Simulation summary

crystal  symmetry  case  functional  result
CdZnSnSe4  I-4  Nb substituting for Sn, 1 in 5  HSE06 hybrid DFT  calculated largest spacing between adjacent energy levels near the Fermi level 1.211 eV; calculated energy of the lowest unoccupied state relative to the highest occupied state 0.777 eV; net spin magnetization integrated over the cell 1 μ_B; max. atomic spin moment ms 0.681 μ_B
Hf3S3Se2Te  -  sheet  HSEsol  calculated largest spacing between adjacent energy levels near the Fermi level 0.686 eV; calculated energy of the lowest unoccupied state relative to the highest occupied state 0.686 eV